First-principles data

Within r²SCAN, Sc2Ag4In (space group R-3m) is found to have a Sc 3d PDOS at E_F (states/eV/Sc atom) of 0.92, an Ag 4d PDOS at E_F (states/eV/Ag atom) of 0.039, an In 5s PDOS at E_F (states/eV/In atom) of 0.017 and an In 5p PDOS at E_F (states/eV/In atom) of 0.30.